First-principles data

According to MACE-MPA-0 (machine-learned potential), a vanadium-for-Nb substitution in MoWNbS6 in P3m1 (1 in 4) (remark: doubtful: it includes the strain energy of another functional's geometry) has a substitution energy of 0.50 eV.